Simulation summary

Within DFT-r2SCAN, NdRe₂Ge₂ (space group No. 12) (remark: 4f levels left out) is found to have a computed band gap of 0.00 eV.
Within DFT-r2SCAN, Zr3TlN (space group Cmcm) is found to have a computed band gap of 0.00 eV.
BaMgO₂ (space group No. 152) was studied in an optimally tuned hybrid with spin-orbit coupling, where its computed band gap equals 5.74 eV.
Within DFT-HSE06, AlGeTe (space group No. 166) is found to have a computed band gap of 1.26 eV.